Within r2SCAN, strontium gallium tantalum oxide (SrGaTaO5) (No. 15) is found to have a Sr a-axis RMS displacement at 298 K of 0.107 Å, an rms vibrational amplitude of Sr in the b direction at 298 K of 0.070 Å, an rms displacement of Sr along c at 298 K of 0.139 Å, a Ga a-axis RMS displacement at 298 K of 0.069 Å, an rms vibrational amplitude of Ga in the b direction at 298 K of 0.064 Å and an rms displacement of Ga along c at 298 K of 0.074 Å.

lithium oxide (Li2O) (No. 136) was studied in r2SCAN, where its rms displacement of Li along c at 298 K equals 0.096 Å, its square root of the mean-square displacement (MSD) of Li along an axis normal to c at 298 K equals 0.118 Å, its rms displacement of O along c at 298 K equals 0.072 Å and its square root of the mean-square displacement (MSD) of O along an axis normal to c at 298 K equals 0.098 Å.

MoNi3 (Pmmn) was studied in r2SCAN, where its Mo a-axis RMS displacement at 298 K equals 0.058 Å, its rms vibrational amplitude of Mo in the b direction at 298 K equals 0.057 Å, its rms displacement of Mo along c at 298 K equals 0.056 Å, its Ni a-axis RMS displacement at 298 K equals 0.067 Å, its rms vibrational amplitude of Ni in the b direction at 298 K equals 0.063 Å and its rms displacement of Ni along c at 298 K equals 0.063 Å.

Y2SrSi3O10 (No. 2) was studied in r2SCAN, where its Sr a-axis RMS displacement at 298 K equals 0.083 Å, its rms vibrational amplitude of Sr in the b direction at 298 K equals 0.086 Å, its rms displacement of Sr along c at 298 K equals 0.084 Å, its Y a-axis RMS displacement at 298 K equals 0.072 Å, its rms vibrational amplitude of Y in the b direction at 298 K equals 0.072 Å and its rms displacement of Y along c at 298 K equals 0.072 Å.